Calculated properties

Q: What does DFT (PBEsol) give for Ag2GaAl2 in P-3m1?
A: The ΔE$_{f}$ is 0.03 eV/atom.

Task: estimate the PET-MAD-S 1.6 (machine-learned potential) result for TiRu$_{2}$P$_{2}$ in #139.
Answer: ΔE$_{f}$ -0.77 eV/atom